Simulation summary

According to PBEsol on HSE06 geometries, a defect pair of gallium-site manganese and gallium-site silicon (Mn_Ga–Si_Ga) in wurtzite GaN (space group P63mc) (charge 0, spin 5/2, about Cs symmetry, nucleus: Ga with 4 N at 1.91 to 1.96 Å, 3.18 Å from the atom with the most spin) (remark: the isotropic part lacks core polarization) has a Fermi contact term for ⁶⁹Ga of 11.1 MHz and an axial hyperfine coupling constant b of ⁶⁹Ga (with A∥ = a + 2b) of 0.70 MHz.